formula; system; theory; harmonic wavenumber of the highest-frequency mode [cm-1]
aqueous-phase [SnF₂(OH)₂(H₂O)₂]; geometry: octahedral, multiplicity: 1; B3LYP-D4/C-PCM with no outer waters; 3793
aqueous [Pb(NH2OH)(OH)(H2O)4]⁺; "distorted pentagonal pyramidal, singlet, ligand bound by 1 amine N, protonated at O on N; ligand, in any protonation state: hydroxylamine"; B3LYP-D4/C-PCM with no outer waters; 3847
[Mn(NH₂OH)(OH)(H₂O)₄]⁺(aq); "octahedral, sextet, ligand bound by 1 amine N, protonated at O on N; ligand, in any protonation state: hydroxylamine"; B3LYP-D4/C-PCM with no outer waters; 3833
aqueous-phase [MoO₂Cl₂(H₂O)₂]; S = 0 state in a distorted octahedral environment; B3LYP-D4/C-PCM with no outer waters; 3811